Within LDA, K4H2ClBr [#10] ((001) biaxial strain, ε∥ = +3%, ε⊥ = 0) is found to have a calculated smallest direct gap of 3.144 eV. Within HSE06+D3, BSeF [Amm2] is found to have a volume of 20.9 Å³/atom. Within PBEsol, BaAu2HfSe3S [#1] is found to have a hole mass (harmonic mean over directions) of 0.500 m_e, a shear modulus (Hill average) of 8.12 GPa, a Young's modulus (Hill average) of 22.43 GPa, a Poisson's ratio (Hill average) of 0.381 and a longitudinal speed of sound in a polycrystal of 2.358 km/s. Within PBEsol, Cr2Ni [Fmmm] is found to have a formation energy of 0.04 eV/atom. MgHg2S3 [#9] was studied in PBE0, where its volume equals 24.7 Å³/atom. Within LDA, NiCuTe [#216] is found to have a volume of 16.0 Å³/atom. Within MACE-MPA-0 (machine-learned potential), GaAl3N2Bi2 [#35] (constrained to the GaAl3N2Sb2 lattice) is found to have a lowest optical phonon at the zone centre (negative if imaginary) of -136.1 cm⁻¹. Within PBEsol, MnInAl [Pmmm] is found to have a bulk modulus of 96 GPa.